First-principles data

Calculations on cubic LaNiB (#198) with DFT-PBE yield a magnetic moment per atom of 0.0 μB/atom.
Calculations on tetragonal Pb₂Ga₂S₅ (#119) with DFT-r2SCAN yield a formation energy of -0.6 eV per atom.
Calculations on cubic CoSb₂ (#205) with DFT-PBE yield a formation energy of 0.0 eV per atom. Experiment gives CoSb2 (P21/c) a formation enthalpy of -54 kJ/mol, or -0.187 eV/atom (298 K).
Calculations on tetragonal BaSO₄ (#141) with DFT-r2SCAN yield an ion-clamped dielectric constant (r²SCAN) of 2.58.